Relaxed structures from a DFT study of Re on Ga's site in GaAl7N8 (Cm)

They can include metastable forms and reference structures, such as a clean host or a free molecule. Learned potentials proposed many of the starting structures, and made any amorphous part.

A periodic cell (Al28Ga3N32Re, charge +4), relaxed in r2SCAN with forces of up to 0.45 eV/Å left:
64
Lattice="-5.0094 -6.2314 -5.3961 5.0094 -6.2314 5.3961 -5.0098 -6.2314 5.3975" pbc="T T T"
Al -5.04 -7.791 -2.581
Al -7.521 -9.354 -1.798
N -4.383 -9.348 -1.846
Al -2.497 -9.341 -1.807
N -4.411 -6.23 -1.802
Al -2.502 -6.229 -1.797
Al -2.497 -3.118 -1.808
Re -9.98 -12.457 -0.002
N -6.924 -12.461 0.003
N -6.968 -9.347 -0.002
Ga -5.007 -9.343 -0.013
N -1.899 -9.341 -0.003
N -1.948 -6.23 -0.008
Ga -0.006 -6.23 0
N -1.899 -3.119 -0.003
Al -7.375 -10.891 0.914
N -4.39 -10.941 0.913
N 0.586 -10.934 0.877
N -4.393 -7.754 0.917
Al -2.502 -7.768 0.9
N 0.619 -7.822 0.93
Al -2.502 -4.692 0.9
N 0.619 -4.638 0.931
N 0.586 -1.523 0.875
Al -2.538 -10.792 0.965
Al -5.041 -7.888 2.635
N -6.911 -14.016 2.7
Al -5.002 -13.994 2.706
N -1.895 -14.024 2.701
N -6.911 -10.905 2.699
Al -5.002 -10.928 2.707
N -1.895 -10.899 2.702
N -1.908 -7.791 2.699
Al 0.001 -7.799 2.695
N -1.908 -4.668 2.699
Al 0.001 -4.662 2.695
Al -0.031 -10.9 2.815
Al 2.456 -6.23 3.464
N -4.414 -15.57 3.592
N -4.385 -12.461 3.567
Al -2.503 -12.462 3.608
N -4.413 -9.352 3.592
Al -2.511 -9.336 3.599
N 0.626 -9.343 3.55
N -4.414 -6.23 3.637
Al -2.348 -6.23 3.578
N 0.594 -6.23 3.599
Al -5.038 -15.469 5.343
Al -5.038 -9.454 5.343
N -1.901 -12.461 5.395
Al -0.003 -12.461 5.408
N -1.96 -9.344 5.395
Ga 0.002 -9.348 5.383
Al 0.022 -6.23 5.391
N 3.207 -6.23 5.393
Al -2.503 -14.01 6.283
Al -2.502 -10.912 6.284
N 0.617 -10.937 6.313
Al -2.366 -7.799 6.311
N 0.619 -7.751 6.309
Al 2.471 -7.9 6.361
Al -0.032 -10.803 8.032
N -1.895 -14.017 8.096
N -1.895 -10.905 8.096

A periodic cell (Al28Ga3N32Re, charge +2, atomic moments summing to 1.8 μB), relaxed in r2SCAN with forces of up to 0.38 eV/Å left:
64
Lattice="-5.0094 -6.2314 -5.3961 5.0094 -6.2314 5.3961 -5.0098 -6.2314 5.3975" pbc="T T T"
Al -5.031 -7.801 -2.628
N -4.379 -9.352 -1.839
Al -2.49 -9.345 -1.803
N -4.415 -6.23 -1.81
Al -2.505 -6.23 -1.801
Al -2.489 -3.114 -1.803
N -6.971 -12.461 0.002
Al -5.016 -12.461 0.001
N -6.962 -9.341 -0.005
Ga -5.006 -9.347 -0.008
N -1.902 -9.344 0
Al -5.005 -6.23 0.001
N -1.953 -6.23 -0.005
Ga -0.005 -6.23 -0.003
N -1.902 -3.115 0
Al -7.442 -10.876 0.923
N -4.395 -10.943 0.915
Al -2.512 -10.862 0.926
N 0.615 -10.847 0.931
N -4.391 -7.757 0.911
Al -2.5 -7.783 0.899
N 0.619 -7.814 0.926
Al -2.5 -4.677 0.899
N 0.619 -4.646 0.926
N 0.615 -1.613 0.932
N -6.902 -14.017 2.705
Al -4.998 -14.005 2.704
N -1.9 -14.024 2.703
N -6.902 -10.905 2.705
Al -4.998 -10.917 2.704
N -1.9 -10.898 2.702
Al -5.03 -7.842 2.652
N -1.896 -7.794 2.695
Al 0.008 -7.791 2.698
N -1.896 -4.665 2.696
Al 0.007 -4.668 2.698
Al -0.021 -10.89 2.768
N -4.383 -6.23 3.529
Al 2.485 -6.229 3.545
N -4.417 -15.578 3.593
Al -2.512 -15.581 3.592
N -4.383 -12.461 3.563
Al -2.495 -12.461 3.602
N -4.417 -9.345 3.593
Al -2.512 -9.341 3.593
N 0.63 -9.339 3.557
Al -2.42 -6.23 3.56
N 0.59 -6.23 3.606
Al -5.027 -15.509 5.371
N -1.896 -12.461 5.395
Al -5.027 -9.414 5.371
N -1.953 -9.35 5.392
Ga 0.004 -9.344 5.388
Re -4.913 -6.23 5.392
N 3.119 -6.23 5.394
Al -2.5 -14.008 6.291
Al -2.501 -10.915 6.291
N 0.618 -10.935 6.307
Al -2.433 -7.815 6.319
Al 2.497 -7.829 6.322
N 0.614 -7.749 6.311
Al -0.021 -10.849 8.049
N -1.899 -14.016 8.094
N -1.9 -10.906 8.094

A periodic cell (Al28Ga3N32Re), relaxed in r2SCAN with forces of up to 0.39 eV/Å left:
64
Lattice="-5.0094 -6.2314 -5.3961 5.0094 -6.2314 5.3961 -5.0098 -6.2314 5.3975" pbc="T T T"
Al -5.042 -7.814 -2.66
N -4.381 -9.359 -1.837
Al -2.493 -9.341 -1.814
N -4.424 -6.229 -1.825
Al -2.513 -6.23 -1.823
Al -2.493 -3.118 -1.814
Ga -5.004 -9.365 -0.014
N -6.955 -9.342 -0.016
N -1.916 -9.335 -0.014
Al -0.029 -9.295 -0.017
Al -5.004 -6.23 -0.013
N -1.97 -6.23 -0.015
Ga -0.018 -6.229 -0.019
Al -0.029 -3.164 -0.017
N -1.915 -3.124 -0.014
Al -7.513 -10.871 0.917
N -4.377 -10.948 0.91
Al -2.456 -10.918 0.884
N -4.4 -7.768 0.888
Al -2.511 -7.791 0.893
N 0.613 -7.797 0.906
Al -2.511 -4.669 0.893
N 0.612 -4.662 0.906
N 0.624 -10.728 0.993
N 0.624 -1.732 0.993
Al -5.04 -7.814 2.647
N -6.89 -14.014 2.696
Al -4.991 -14.011 2.689
N -1.915 -14.027 2.706
N -6.89 -10.909 2.696
Al -4.991 -10.912 2.689
N -1.915 -10.896 2.705
Al -0.032 -10.876 2.736
N -1.881 -7.797 2.682
Al 0.019 -7.785 2.69
N -1.881 -4.662 2.682
Al 0.019 -4.675 2.69
N -4.363 -6.229 3.375
Al -2.48 -6.23 3.538
N -4.424 -15.585 3.586
Al -2.518 -15.589 3.584
N -4.384 -12.462 3.553
Al -2.496 -12.461 3.591
N -4.423 -9.338 3.585
Al -2.517 -9.334 3.583
N 0.629 -9.332 3.559
N 0.609 -6.23 3.6
Al 2.541 -6.229 3.6
N -1.898 -12.461 5.387
N -1.946 -9.348 5.38
Ga 0.005 -9.326 5.382
Re -4.593 -6.232 5.379
N -1.969 -6.23 5.386
Al -0.01 -6.23 5.389
N 3.175 -6.23 5.385
Al -2.508 -14.013 6.282
Al -2.508 -10.909 6.281
N 0.609 -10.924 6.284
Al -2.504 -7.82 6.314
Al 2.553 -7.773 6.282
N 0.633 -7.743 6.305
Al -0.031 -10.877 8.043
N -1.913 -14.025 8.076
N -1.914 -10.897 8.076

A periodic cell (Al28Ga3N32Re, atomic moments summing to 1.7 μB), relaxed in r2SCAN:
64
Lattice="-5.0094 -6.2314 -5.3961 5.0094 -6.2314 5.3961 -5.0098 -6.2314 5.3975" pbc="T T T"
Al -5.028 -7.788 -2.653
N -4.38 -9.353 -1.832
Al -2.489 -9.345 -1.805
N -4.418 -6.23 -1.782
Al -2.514 -6.23 -1.805
Al -2.489 -3.114 -1.805
N -6.964 -9.353 -0.011
Ga -5.008 -9.372 -0.014
N -1.902 -9.35 -0.007
Al -0.007 -9.364 0.002
Al -5.001 -6.23 0.01
N -1.965 -6.23 -0.002
Ga -0.012 -6.23 -0.006
N -1.903 -3.109 -0.007
Al -0.007 -3.096 0.002
N -4.384 -10.951 0.92
Al -7.518 -10.879 0.929
Al -2.464 -10.919 0.889
N -4.396 -7.784 0.888
Al -2.503 -7.802 0.888
N 0.615 -7.82 0.899
Al -2.503 -4.658 0.888
N 0.615 -4.64 0.898
N 0.625 -10.815 1.025
N 0.625 -1.645 1.025
Al -5.037 -7.836 2.641
N -6.889 -14.012 2.708
Al -4.993 -14.009 2.702
N -1.912 -14.022 2.708
N -6.889 -10.91 2.708
Al -4.992 -10.913 2.702
N -1.912 -10.9 2.708
Al -0.019 -10.903 2.743
N -1.873 -7.809 2.675
Al 0.024 -7.802 2.679
N -1.873 -4.651 2.675
Al 0.024 -4.658 2.679
N -4.326 -6.23 3.301
Al -2.42 -6.23 3.508
N -4.415 -15.581 3.59
Al -2.513 -15.582 3.585
N -4.383 -12.461 3.563
Al -2.493 -12.461 3.596
N -4.415 -9.342 3.591
Al -2.513 -9.34 3.585
N 0.63 -9.338 3.564
N 0.587 -6.23 3.585
Al 2.513 -6.23 3.59
Re -4.732 -6.23 5.193
N -1.899 -12.461 5.395
N -1.955 -9.338 5.385
Ga 0.001 -9.319 5.383
N -1.987 -6.23 5.375
Al -0.002 -6.23 5.388
N 3.123 -6.23 5.371
Al -2.509 -14.017 6.28
Al -2.509 -10.905 6.28
N 0.613 -10.907 6.284
Al -2.509 -7.812 6.325
Al 2.545 -7.773 6.285
N 0.625 -7.74 6.316
Al -0.028 -10.855 8.037
N -1.914 -14.021 8.073
N -1.914 -10.901 8.073

A periodic cell (Al28Ga3N32Re, charge -2), relaxed in r2SCAN with forces of up to 0.28 eV/Å left:
64
Lattice="-5.0094 -6.2314 -5.3961 5.0094 -6.2314 5.3961 -5.0098 -6.2314 5.3975" pbc="T T T"
Al -4.998 -7.747 -2.76
Al -7.525 -9.372 -1.789
N -4.385 -9.328 -1.849
Al -2.495 -9.33 -1.812
N -4.42 -6.23 -1.776
Al -2.517 -6.23 -1.801
Al -2.495 -3.13 -1.812
N -6.757 -12.461 0.002
N -6.946 -9.36 -0.011
Ga -5.01 -9.315 -0.005
N -1.92 -9.293 -0.001
N -1.958 -6.23 0.002
Ga -0.004 -6.23 -0.005
N -1.92 -3.166 -0.001
Al -7.463 -10.95 0.891
N 0.718 -10.883 0.928
Al -2.505 -10.823 0.944
Al -2.516 -7.767 0.922
N 0.605 -7.844 0.881
N -4.407 -7.74 0.949
Al -2.516 -4.692 0.922
N 0.605 -4.615 0.881
N 0.717 -1.576 0.928
N -4.405 -10.864 0.958
Al 0.012 -10.944 2.636
N -6.89 -14.002 2.716
Al -5.006 -14.036 2.718
N -1.907 -14.049 2.743
N -6.89 -10.92 2.716
Al -5.006 -10.887 2.718
N -1.906 -10.873 2.743
N -1.877 -7.797 2.696
Al 0.009 -7.813 2.666
N -1.877 -4.662 2.697
Al 0.008 -4.647 2.666
Al -5.006 -7.737 2.78
N 0.624 -9.363 3.547
N 0.578 -6.23 3.496
Al 2.492 -6.23 3.484
N -4.416 -15.586 3.602
N -4.378 -12.461 3.551
Al -2.484 -12.461 3.591
N -4.416 -9.336 3.602
Al -2.516 -9.319 3.607
N -4.274 -6.23 3.566
Al -2.435 -6.23 3.637
Al -5.008 -15.679 5.396
N -1.915 -12.461 5.397
Al -0.004 -12.461 5.416
Ga 0 -9.376 5.392
N -1.937 -9.33 5.385
Al -5.008 -9.244 5.396
Al 0.204 -6.23 5.389
N 2.506 -6.229 5.377
Re 4.388 -6.23 5.392
Al -2.515 -14.045 6.266
N 0.603 -10.951 6.345
Al -2.515 -10.877 6.266
Al 2.505 -7.868 6.34
Al -2.454 -7.741 6.287
N 0.605 -7.827 6.354
N -1.916 -14.049 8.044
N -1.916 -10.874 8.044
Al 0.003 -10.954 8.176

A periodic cell (Al28Ga3N32Re, charge -4, atomic moments summing to 1.3 μB), relaxed in r2SCAN with forces of up to 0.52 eV/Å left:
64
Lattice="-5.0094 -6.2314 -5.3961 5.0094 -6.2314 5.3961 -5.0098 -6.2314 5.3975" pbc="T T T"
Al -5.004 -7.748 -2.761
Al -7.524 -9.386 -1.808
N -4.397 -9.327 -1.837
Al -2.516 -9.332 -1.819
N -4.425 -6.241 -1.751
Al -2.522 -6.24 -1.791
Al -2.513 -3.148 -1.818
Al -0.044 -9.546 -0.028
N -6.937 -9.372 -0.036
Ga -5.002 -9.312 0.015
N -1.965 -9.285 -0.005
N -1.982 -6.239 0.014
Ga -0.025 -6.245 -0.009
N -1.959 -3.189 -0.003
Al -0.036 -2.954 -0.024
N 0.577 -7.873 0.841
N 0.578 -4.615 0.841
Al -7.421 -10.956 0.893
Al -2.463 -10.886 0.895
Al -2.548 -7.778 0.943
Al -2.549 -4.701 0.944
N -4.405 -10.855 0.969
N 0.787 -10.841 0.988
N -4.438 -7.743 0.987
N 0.775 -1.641 0.983
Al 0.005 -10.967 2.633
Al 0.045 -7.835 2.644
Al 0.045 -4.649 2.645
Al -4.995 -14.058 2.72
N -1.91 -14.054 2.729
N -6.876 -14.003 2.729
N -6.872 -10.94 2.731
Al -4.992 -10.888 2.719
N -1.911 -10.89 2.732
N -1.834 -7.826 2.683
N -1.834 -4.654 2.683
Al -5.071 -7.7 2.898
N -4.381 -12.473 3.547
N -4.114 -6.243 3.481
N 0.583 -6.241 3.458
Al 2.576 -6.24 3.531
N -4.404 -15.595 3.598
Al -2.491 -12.472 3.576
N 0.613 -9.387 3.561
N -4.405 -9.348 3.599
Al -2.515 -9.326 3.587
Al -2.327 -6.241 3.622
Re 4.509 -6.23 5.295
N -1.937 -12.473 5.385
Ga 0.002 -9.403 5.412
N -1.932 -9.34 5.36
N -1.694 -6.241 5.406
Al 0.313 -6.242 5.381
N 2.419 -6.247 5.383
Al -0.021 -12.472 5.451
Al -2.549 -14.073 6.24
Al -2.549 -10.874 6.239
Al -2.419 -7.756 6.288
Al 2.534 -7.831 6.297
N 0.571 -10.97 6.384
N 0.598 -7.86 6.366
N -1.98 -14.095 8.001
N -1.985 -10.847 7.999
Al -0.067 -11.015 8.306

A periodic cell (Al28Ga3N32Re, charge -3, atomic moments summing to 0.7 μB), relaxed in r2SCAN with forces of up to 0.14 eV/Å left:
64
Lattice="-5.0094 -6.2314 -5.3961 5.0094 -6.2314 5.3961 -5.0098 -6.2314 5.3975" pbc="T T T"
Al -5.026 -7.72 -2.789
N -4.399 -9.313 -1.854
Al -7.533 -9.375 -1.784
Al -2.511 -9.321 -1.816
N -4.418 -6.231 -1.766
Al -2.519 -6.228 -1.794
Al -2.501 -3.123 -1.806
Al -0.02 -9.483 -0.013
N -6.95 -9.359 -0.008
Ga -5.013 -9.312 -0.01
N -1.939 -9.295 -0.001
N -1.97 -6.227 0.012
Ga -0.013 -6.237 -0.001
N -1.93 -3.156 0.004
Al -0.009 -2.996 -0.004
Al -7.445 -10.949 0.895
Al -2.504 -10.851 0.929
N 0.741 -10.877 0.937
N 0.595 -7.862 0.867
Al -2.529 -7.771 0.926
Al -2.53 -4.68 0.932
N 0.592 -4.615 0.864
N -4.417 -10.853 0.966
N -4.418 -7.743 0.953
N 0.759 -1.623 0.951
Al -0.003 -10.972 2.618
N -6.879 -13.995 2.727
Al -4.997 -14.042 2.718
N -6.887 -10.918 2.727
Al -5.006 -10.884 2.721
N -1.918 -10.876 2.741
N -1.865 -7.808 2.688
Al 0.02 -7.818 2.66
N -1.867 -4.652 2.696
Al 0.018 -4.642 2.66
N -1.929 -14.053 2.768
Al -5.016 -7.73 2.794
N 0.62 -9.377 3.54
N -4.225 -6.235 3.501
N 0.577 -6.23 3.472
Al 2.531 -6.204 3.531
N -4.417 -15.592 3.604
N -4.384 -12.461 3.555
Al -2.492 -12.462 3.592
N -4.412 -9.335 3.602
Al -2.515 -9.319 3.601
Al -2.406 -6.232 3.624
N -1.924 -12.459 5.399
Al -0.01 -12.46 5.425
Ga 0.009 -9.381 5.392
N -1.93 -9.336 5.372
N -1.738 -6.232 5.397
Al 0.268 -6.233 5.382
N 2.446 -6.218 5.378
Re 4.455 -6.227 5.387
Al -2.526 -14.045 6.27
Al -2.53 -10.871 6.259
Al -2.429 -7.753 6.29
Al 2.542 -7.808 6.339
N 0.59 -10.952 6.358
N 0.607 -7.84 6.361
N -1.925 -14.044 8.047
N -1.942 -10.851 8.026
Al -0.028 -10.97 8.211

A periodic cell (Al28Ga3N32Re, charge -3, atomic moments summing to 2.1 μB), relaxed in r2SCAN with forces of up to 0.19 eV/Å left:
64
Lattice="-5.0094 -6.2314 -5.3961 5.0094 -6.2314 5.3961 -5.0098 -6.2314 5.3975" pbc="T T T"
Al -5.008 -7.744 -2.745
N -4.4 -9.332 -1.842
Al -2.511 -9.328 -1.809
N -4.419 -6.231 -1.753
Al -2.515 -6.228 -1.79
Al -2.504 -3.126 -1.805
Re -0.442 -12.426 -0.024
Al -0.041 -9.534 -0.008
N -6.939 -9.356 -0.016
Ga -4.999 -9.329 0.004
N -1.956 -9.281 -0.007
N -1.972 -6.224 0.016
Ga -0.016 -6.237 0.003
N -1.939 -3.16 -0.001
Al -0.021 -2.965 -0.001
Al -7.419 -10.943 0.91
Al -2.439 -10.897 0.878
N 0.584 -7.866 0.865
Al -2.536 -7.773 0.924
N -4.426 -7.745 0.947
Al -2.536 -4.677 0.926
N 0.588 -4.608 0.866
N -4.396 -10.865 0.97
N 0.786 -10.842 1.013
N 0.765 -1.621 0.995
Al -0.005 -7.825 2.649
N -6.874 -14 2.732
Al -4.991 -14.037 2.728
N -1.913 -14.037 2.735
N -6.866 -10.919 2.739
Al -4.985 -10.887 2.726
N -1.913 -10.883 2.737
Al 0.003 -10.945 2.661
N -1.887 -7.807 2.693
N -1.887 -4.651 2.694
Al -0.006 -4.638 2.65
Al -5.024 -7.751 2.775
N -4.259 -6.236 3.47
N 0.531 -6.231 3.458
Al 2.444 -6.231 3.493
N -4.409 -15.587 3.606
Al -2.52 -15.591 3.601
N -4.377 -12.462 3.564
Al -2.487 -12.46 3.591
N 0.615 -9.358 3.561
N -4.412 -9.334 3.607
Al -2.52 -9.329 3.599
Al -2.425 -6.23 3.624
N 2.455 -6.237 5.304
N -1.93 -12.463 5.404
Al -0.017 -12.46 5.432
Ga 0.003 -9.361 5.405
N -1.937 -9.334 5.381
N -1.74 -6.23 5.394
Al 0.261 -6.231 5.382
Al -2.539 -14.055 6.265
Al -2.534 -10.873 6.265
N 0.583 -10.943 6.346
Al 2.558 -7.791 6.285
Al -2.426 -7.745 6.301
N 0.608 -7.827 6.369
N -1.934 -14.042 8.046
N -1.94 -10.879 8.045
Al -0.02 -10.944 8.191

A periodic cell (Al28Ga3N32Re, charge -1, atomic moments summing to 0.8 μB), relaxed in r2SCAN with forces of up to 0.30 eV/Å left:
64
Lattice="-5.0094 -6.2314 -5.3961 5.0094 -6.2314 5.3961 -5.0098 -6.2314 5.3975" pbc="T T T"
Al -5.034 -7.805 -2.651
N -4.384 -9.366 -1.82
Al -2.498 -9.338 -1.812
N -4.421 -6.23 -1.794
Al -2.518 -6.23 -1.82
Al -2.498 -3.121 -1.811
N -6.964 -9.353 -0.01
Ga -5.012 -9.383 -0.009
N -1.911 -9.338 -0.015
Al -0.017 -9.324 -0.004
Al -5.002 -6.23 0.004
N -1.974 -6.23 -0.01
Ga -0.022 -6.23 -0.013
N -1.911 -3.122 -0.015
Al -0.017 -3.135 -0.004
N -4.366 -10.957 0.917
Al -7.556 -10.892 0.916
Al -2.437 -10.928 0.885
N -4.403 -7.789 0.875
Al -2.514 -7.798 0.893
N 0.611 -7.794 0.903
Al -2.514 -4.662 0.893
N 0.611 -4.665 0.903
N 0.616 -10.696 1.055
N 0.616 -1.764 1.055
Al -5.039 -7.819 2.64
N -6.891 -14.009 2.697
Al -4.992 -14.007 2.69
N -1.916 -14.024 2.717
N -6.891 -10.913 2.697
Al -4.992 -10.915 2.691
N -1.916 -10.898 2.717
Al -0.025 -10.887 2.745
N -1.875 -7.803 2.676
Al 0.021 -7.79 2.688
N -1.875 -4.656 2.676
Al 0.021 -4.67 2.688
N -4.344 -6.23 3.242
Al -2.491 -6.23 3.524
N -4.425 -15.576 3.584
Al -2.52 -15.592 3.588
N -4.385 -12.461 3.56
Al -2.496 -12.461 3.596
N -4.425 -9.346 3.585
Al -2.52 -9.33 3.588
N 0.625 -9.325 3.576
N 0.611 -6.23 3.591
Al 2.545 -6.229 3.598
Re -4.552 -6.23 5.286
N -1.899 -12.461 5.396
N -1.954 -9.337 5.386
Ga -0.003 -9.308 5.387
N -1.946 -6.229 5.371
Al -0.006 -6.23 5.385
N 3.171 -6.23 5.368
Al -2.512 -14.02 6.282
Al -2.512 -10.902 6.282
N 0.606 -10.903 6.27
Al -2.547 -7.798 6.312
Al 2.572 -7.763 6.281
N 0.643 -7.734 6.313
Al -0.03 -10.872 8.036
N -1.917 -14.031 8.073
N -1.917 -10.891 8.072

A periodic cell (Al28Ga3N32Re, charge -1, atomic moments summing to 2.3 μB), relaxed in r2SCAN:
64
Lattice="-5.0094 -6.2314 -5.3961 5.0094 -6.2314 5.3961 -5.0098 -6.2314 5.3975" pbc="T T T"
Al -5.015 -7.792 -2.656
N -4.378 -9.359 -1.821
Al -2.489 -9.346 -1.806
N -4.418 -6.23 -1.769
Al -2.516 -6.23 -1.803
Al -2.489 -3.113 -1.806
N -6.962 -9.353 -0.015
Ga -5.011 -9.37 -0.006
N -1.908 -9.346 -0.007
Al -5 -6.23 0.029
N -1.97 -6.23 0.001
Ga -0.012 -6.23 -0.009
N -1.908 -3.114 -0.007
N -4.392 -10.95 0.921
Al -7.528 -10.884 0.922
Al -2.473 -10.912 0.889
N -4.404 -7.792 0.897
Al -2.51 -7.803 0.894
N 0.611 -7.821 0.883
Al -2.51 -4.657 0.895
N 0.611 -4.639 0.883
N 0.647 -1.687 1.05
N 0.647 -10.773 1.05
N -6.888 -14.009 2.709
Al -4.994 -14.007 2.7
N -1.902 -14.02 2.706
N -6.888 -10.913 2.71
Al -4.994 -10.916 2.7
N -1.902 -10.902 2.706
Al -0.006 -10.898 2.741
Al -5.021 -7.818 2.692
N -1.861 -7.812 2.674
Al 0.03 -7.806 2.668
Al 0.03 -4.654 2.668
N -1.861 -4.647 2.674
N -4.275 -6.23 3.24
Al -2.425 -6.23 3.514
N -4.4 -15.555 3.577
Al -2.508 -15.581 3.581
N -4.378 -12.461 3.558
Al -2.488 -12.461 3.593
N -4.4 -9.367 3.577
Al -2.508 -9.341 3.581
N 0.631 -9.332 3.575
N 0.587 -6.23 3.571
Al 2.515 -6.23 3.589
Re -4.831 -6.229 5.173
Al -5.011 -15.633 5.385
N -1.901 -12.461 5.394
Al -5.011 -9.29 5.385
N -1.953 -9.338 5.381
Ga -0.001 -9.321 5.39
N -1.963 -6.23 5.377
Al 0.005 -6.23 5.379
N 3.043 -6.23 5.383
Al -2.513 -14.022 6.278
Al -2.513 -10.9 6.278
N 0.605 -10.899 6.293
Al -2.518 -7.806 6.318
Al 2.536 -7.779 6.286
N 0.617 -7.741 6.317
N -1.916 -14.024 8.069
N -1.916 -10.898 8.069
Al -0.012 -10.873 8.089

A periodic cell (Al28Ga3N32Re, charge -1, atomic moments summing to 4 μB), relaxed in r2SCAN:
64
Lattice="-5.0094 -6.2314 -5.3961 5.0094 -6.2314 5.3961 -5.0098 -6.2314 5.3975" pbc="T T T"
Al -4.994 -7.779 -2.718
Al -7.511 -9.35 -1.814
N -4.374 -9.346 -1.842
Al -2.485 -9.345 -1.812
N -4.408 -6.23 -1.793
Al -2.508 -6.23 -1.807
Al -2.484 -3.114 -1.812
N -6.946 -9.342 -0.023
Ga -5.007 -9.335 -0.017
N -1.906 -9.338 -0.004
Al -4.996 -6.23 0.006
N -1.955 -6.23 -0.005
N -1.906 -3.121 -0.004
Al -7.46 -10.908 0.9
N -4.419 -10.907 0.93
Al -2.529 -10.878 0.906
N -4.393 -7.762 0.91
Al -2.502 -7.788 0.903
N 0.619 -7.816 0.885
Al -2.502 -4.671 0.903
N 0.619 -4.644 0.885
N 0.716 -10.774 0.975
N 0.717 -1.686 0.975
N -6.885 -14.011 2.713
Al -4.998 -14.022 2.705
N -1.894 -14.028 2.693
N -6.885 -10.911 2.713
Al -4.998 -10.9 2.705
N -1.894 -10.894 2.693
Al 0.015 -10.912 2.679
Al -4.999 -7.776 2.709
N -1.868 -7.808 2.683
Al 0.018 -7.807 2.666
N -1.868 -4.651 2.683
Al 0.018 -4.653 2.666
N -4.26 -6.23 3.411
N -4.37 -12.461 3.545
N 0.569 -6.23 3.54
N -4.402 -15.575 3.584
Al -2.475 -12.461 3.578
N -4.402 -9.347 3.584
Al -2.502 -9.34 3.582
N 0.635 -9.345 3.554
Al -2.42 -6.23 3.578
Al 2.471 -6.23 3.551
Al -4.999 -15.607 5.384
Ga -5.011 -12.461 5.381
N -1.896 -12.461 5.384
Ga 0.002 -9.356 5.379
Al -4.999 -9.316 5.384
N -1.937 -9.349 5.373
N -1.84 -6.23 5.389
Al 0.076 -6.23 5.382
N 2.779 -6.23 5.384
Re 4.854 -6.23 5.352
Al -2.501 -14.024 6.275
Al -2.501 -10.899 6.275
N 0.616 -10.929 6.306
Al -2.451 -7.784 6.296
N 0.59 -7.784 6.326
Al 2.48 -7.812 6.303
N -1.903 -14.018 8.07
N -1.903 -10.904 8.07
Al 0.01 -10.915 8.106

A periodic cell (Al28Ga3N32Re, charge +1, atomic moments summing to 0.9 μB), relaxed in r2SCAN with forces of up to 0.42 eV/Å left:
64
Lattice="-5.0094 -6.2314 -5.3961 5.0094 -6.2314 5.3961 -5.0098 -6.2314 5.3975" pbc="T T T"
Al -5.037 -7.812 -2.643
N -4.381 -9.356 -1.835
Al -2.492 -9.348 -1.802
N -4.419 -6.23 -1.821
Al -2.509 -6.23 -1.808
Al -2.492 -3.11 -1.801
N -7.013 -12.462 0.004
N -1.866 -12.461 0
Ga -5.004 -9.35 -0.006
N -6.957 -9.336 -0.008
N -1.914 -9.342 -0.001
Al -0.03 -9.273 -0.027
Al -5.005 -6.23 -0.003
N -1.962 -6.23 -0.007
Ga -0.012 -6.23 -0.008
Al -0.029 -3.185 -0.026
N -1.914 -3.118 -0.001
Re -9.761 -12.455 0.068
Al -7.466 -10.858 0.932
N -4.396 -10.946 0.913
Al -2.49 -10.903 0.908
N -4.396 -7.758 0.906
Al -2.507 -7.787 0.901
N 0.615 -7.802 0.92
Al -2.507 -4.672 0.901
N 0.615 -4.657 0.92
N 0.625 -10.763 0.959
N 0.626 -1.695 0.956
N -6.898 -14.018 2.708
Al -4.994 -14.011 2.699
N -1.907 -14.028 2.705
N -6.898 -10.904 2.708
Al -4.994 -10.912 2.7
N -1.907 -10.894 2.705
Al -5.037 -7.811 2.663
N -1.889 -7.795 2.693
Al 0.012 -7.785 2.699
N -1.889 -4.664 2.693
Al 0.012 -4.675 2.699
Al -0.028 -10.879 2.757
N -4.379 -6.232 3.474
Al -2.471 -6.23 3.544
N -4.422 -15.582 3.59
Al -2.516 -15.585 3.59
N -4.383 -12.462 3.559
Al -2.494 -12.461 3.596
N -4.422 -9.341 3.59
Al -2.516 -9.337 3.59
N 0.628 -9.335 3.562
N 0.597 -6.23 3.608
Al 2.52 -6.229 3.587
N -1.897 -12.461 5.39
N -1.947 -9.355 5.388
Ga 0.006 -9.341 5.391
Al -0.018 -6.23 5.393
Al -2.504 -14.006 6.291
Al -2.503 -10.916 6.291
N 0.614 -10.933 6.303
Al -2.458 -7.833 6.328
Al 2.521 -7.789 6.304
N 0.614 -7.745 6.309
N -1.91 -14.02 8.088
N -1.91 -10.902 8.088
Al -0.027 -10.881 8.059

A periodic cell (Al28Ga3N32Re, charge +1, atomic moments summing to 2.6 μB), relaxed in r2SCAN:
64
Lattice="-5.0094 -6.2314 -5.3961 5.0094 -6.2314 5.3961 -5.0098 -6.2314 5.3975" pbc="T T T"
Al -5.021 -7.784 -2.646
N -4.382 -9.35 -1.834
Al -2.49 -9.346 -1.799
N -4.411 -6.23 -1.784
Al -2.507 -6.23 -1.795
Al -2.49 -3.113 -1.799
Ga -5.009 -9.356 -0.009
N -1.899 -9.352 0.003
N -6.965 -9.348 -0.003
Al -5.001 -6.23 0.011
N -1.956 -6.23 0.003
Ga -0.007 -6.23 0.001
N -1.898 -3.107 0.002
Al -7.47 -10.883 0.935
N -4.395 -10.945 0.922
Al -2.501 -10.887 0.916
N -4.392 -7.772 0.902
Al -2.501 -7.793 0.898
N 0.617 -7.819 0.918
Al -2.501 -4.666 0.898
N 0.617 -4.642 0.918
N 0.637 -10.838 0.99
N 0.637 -1.622 0.99
N -6.892 -14.014 2.716
Al -4.994 -14.01 2.711
N -1.903 -14.023 2.705
N -6.892 -10.907 2.716
Al -4.994 -10.912 2.711
N -1.904 -10.899 2.705
Al -5.029 -7.825 2.651
N -1.891 -7.799 2.692
Al 0.009 -7.798 2.694
N -1.891 -4.661 2.692
Al 0.008 -4.662 2.694
Al -0.012 -10.907 2.751
N -4.379 -6.23 3.428
Al -2.445 -6.23 3.544
N -4.416 -15.585 3.597
Al -2.512 -15.581 3.592
N -4.38 -12.461 3.568
Al -2.49 -12.461 3.602
N -4.416 -9.338 3.597
Al -2.512 -9.341 3.593
N 0.627 -9.341 3.563
N 0.582 -6.23 3.593
Al 2.484 -6.23 3.552
Re -4.912 -6.231 5.347
Al -5.013 -15.555 5.392
N -1.898 -12.461 5.399
Al -5.013 -9.368 5.391
N -1.956 -9.343 5.393
Ga 0 -9.335 5.387
N -1.964 -6.23 5.39
Al -0.005 -6.23 5.393
N 3.089 -6.229 5.367
Al -2.504 -14.014 6.289
Al -2.504 -10.908 6.29
N 0.617 -10.919 6.298
Al -2.46 -7.808 6.331
Al 2.508 -7.803 6.312
N 0.614 -7.745 6.318
Al -0.02 -10.866 8.047
N -1.907 -14.02 8.086
N -1.907 -10.902 8.086
